DFT results

hexagonal Hf6PtTe2 (No. 189), (10-10) surface, 13.2 Å film by DFT (r2SCAN) → work function 3.9 eV
monoclinic Pd4Ag (No. 12) by r²SCAN-L → density of states within about 0.4 eV of the Fermi level 1.431 states/eV per atom
tetragonal In4Sn (No. 125), (001) surface, 13.1 Å film by DFT (r2SCAN) → surface energy 0.4 J/m2
monoclinic InGa2BAs4 (No. 8), (010) surface, 7.8 Å film by HSE03 → ionization potential 5.3 eV